Computed values

| crystal | symmetry | system | method | remark | ΔBE(Zr 3d) vs. defect-free bulk [eV] | initial-state contribution to the Zr 3d core-level shift relative to the perfect crystal [eV] | final-state relaxation contribution to the Zr 3d BE shift from the perfect-lattice value [eV] |
|---|---|---|---|---|---|---|---|
| monoclinic ZrO2 | P21/c | C on O's site next to Ge on Zr's site, charge -2, on the O site with 4 Zr at 2.15 to 2.27 Å, atom: Zr with 6 O at 2.07 to 2.29 Å and 1 C at 2.26 Å, 2.3 Å from the defect | r2SCAN ΔSCF | such values missed their lab check, which had only other elements | -1.30 | -1.00 | -0.30 |